Compound  Space group  Theory  ΔHf [eV per atom]  experimental value
Ga₂Te₃  Cc  r2SCAN meta-GGA  -0.4  Ga2Te3 (F-43m): formation enthalpy = -0.40006 eV/atom (298 K, calorimetry)